First-principles data

| compound | space group | theory | V/N [Å³ per atom] |
|---|---|---|---|
| PtS2Se4Ti2 | P3m1 | rVV10 | 21.6 |
| STe4Zn5 | R3m | PET-MAD-S 1.6 (machine-learned potential) | 26.7 |